{"formula": "MgHg4S4Se", "sg": "R3m", "xc": "PET-OMat-S (machine-learned potential)", "volume per atom [A^3/atom]": 27}
{"formula": "HfTaSnS6", "sg": "P3m1", "xc": "MS2", "remark": "doubtful: it includes the strain energy of another functional's geometry", "enthalpy of formation [eV atom⁻¹]": -1.0}